DFT results

ScVC2 (P63/mmc)
functional: r2SCAN meta-GGA
magnetization M: 0.00 μB/atom

BaI4 (P21)
functional: r2SCAN+rVV10
magnetization M: 0.00 μB/atom

Na6BiTeF (F-43m, No. 216)
functional: r2SCAN meta-GGA
magnetization M: 0.00 μB/atom

LaSF (P4/nmm, No. 129)
functional: r2SCAN meta-GGA
magnetization M: 0.00 μB/atom

BiNbSe2 (P63/mmc, No. 194)
functional: r2SCAN meta-GGA
magnetization M: 0.00 μB/atom

Tl2MgCl2 (R-3m, No. 166)
functional: rev-vdW-DF2
magnetization M: 0.00 μB/atom

AcCuOS (Cmme, No. 67)
functional: r2SCAN+D4
magnetization M: 0.00 μB/atom

RaBaNi2O6 (Pmmn)
functional: r2SCAN+U
magnetization M: 0.00 μB/atom

Ba2NHI2 (P21/c, No. 14)
functional: r2SCAN+rVV10
magnetization M: 0.00 μB/atom

SrNiP (P63/mmc, No. 194)
functional: r2SCAN meta-GGA
magnetization M: 0.00 μB/atom

ScZrCN (P4/mmm, No. 123)
functional: r2SCAN meta-GGA
magnetization M: 0.00 μB/atom

Li2Zr2NbN4 (R-3m, No. 166)
functional: DFT (PBEsol)
magnetization M: 0.00 μB/atom

RbSrPSe2S2 (Pnma, No. 62)
functional: r2SCAN+rVV10
magnetization M: 0.00 μB/atom

lautite (CuAsS)
functional: r2SCAN+rVV10
magnetization M: 0.00 μB/atom

LiYF4 (I41/a, No. 88)
functional: r2SCAN meta-GGA
magnetization M: 0.00 μB/atom

Li2SrSnS4 (I-42m, No. 121)
functional: r2SCAN+rVV10
magnetization M: 0.00 μB/atom

AgIBr (P-1)
functional: vdW-DF3-opt2
magnetization M: 0.00 μB/atom

BeP2O6 (P1)
functional: r2SCAN+rVV10
magnetization M: 0.00 μB/atom

BaNbN2 (P4/nmm, No. 129)
functional: r2SCAN meta-GGA
remark: the magnetic order is undecided
magnetization M: 0.10 μB/atom

W3Al8 (C2/m, No. 12)
functional: r2SCAN meta-GGA
magnetization M: 0.00 μB/atom

BaZnO2 (P3121, No. 152)
functional: r2SCAN meta-GGA
magnetization M: 0.00 μB/atom

Ac3GaO6 (Cmc21, No. 36)
functional: r2SCAN meta-GGA
magnetization M: 0.00 μB/atom

CsGa2H7 (R-3)
functional: r2SCAN+rVV10
magnetization M: 0.00 μB/atom

CrOBr (Pmmn, No. 59)
functional: r2SCAN+U+rVV10
remark: the magnetic order is undecided
magnetization M: 1.00 μB/atom